Calculations on a Ga atom (bonded to 4 O; 3.27 Å from the defect) at an O vacancy holding one H (charge +1; as H on metal; the missing O was bonded to 3 In and 1 Ga; nearest metals Ga at 1.9 Å, In at 2.2 Å, In at 2.4 Å, In at 2.6 Å and Ga at 3.6 Å) in amorphous-phase InGaZnO4 with r²SCAN (remark: such values missed their lab check; a learned potential made the glass) yield a gallium-71 quadrupolar coupling C_Q of 12.7 MHz and an asymmetry parameter η of the electric field gradient tensor of 0.52.